DFT results

Crystal & Symmetry & Functional & Remark & Net magnetic moment [μB per atom] \\
\hline
Ir6MnMo & P-6m2 & HSE06 & not the ground state & 0.40 \\